formula	case	theory	remark	result
clean β-Si₃N₄(101̄0) slab	surface Si atom (bonded to 3 N, and to Br of the adsorbate; 0.2 Å above the adsorbate-free surface's top heavy atom) beside intact adsorbed HBr, coverage 0.76 per nm²	r²SCAN on r²SCAN+rVV10 geometries	at best metastable, as a reacted form is lower	Bader charge on Si in the ground state 2.97 e; atoms-in-molecules (AIM) charge on Si with the core vacancy present and its charge counted 2.81 e
bare NiSi(010), in the setting Pnma, whose b is the shortest axis	surface Si atom (bonded to 4 Ni and Si, and to Cl of the adsorbate; level with the adsorbate-free surface's top heavy atom) beside intact adsorbed GeCl4, coverage 0.89 per nm²	r²SCAN on r²SCAN+rVV10 geometries	the thin slab distorts; the surface is metastable, as it has a lower form; partly dissociated, with a bond stretched by over 18%; at best metastable, as a reacted form is lower	Bader charge on Si in the ground state 0.70 e; atoms-in-molecules (AIM) charge on Si with the core vacancy present and its charge counted -0.08 e
Si₀.₅Ge₀.₅(100)-(2×1):H with one H per dimer atom	Si atom (in C4H12NSi; bonded to 2 H and N, and to Si of the surface) of the adsorbed product of the step Si-H* + SiH2(NEt2)2 → Si-SiH2(NEt2)* + HNEt2, coverage 0.82 per nm²	r²SCAN on r²SCAN+rVV10 geometries	one random arrangement of the alloy; the product may have lower forms	Bader charge on Si in the ground state 2.30 e; atoms-in-molecules (AIM) charge on Si with the core vacancy present and its charge counted 1.27 e; Bader electron gain ΔN of the adsorbate in response to core ionization (overestimates the transferred charge) 1.00